First-principles data

Task: estimate the PBEsol on HSE06 geometries result for interstitial Fe in zinc-blende GaAs (F-43m) (charge +2, spin 2, about C3v symmetry).
Answer: combined contribution of all arsenic atoms to the net spin magnetisation 0.85 electrons, combined contribution of all iron atoms to the net spin magnetisation 2.92 electrons and combined contribution of all gallium atoms to the net spin magnetisation 0.23 electrons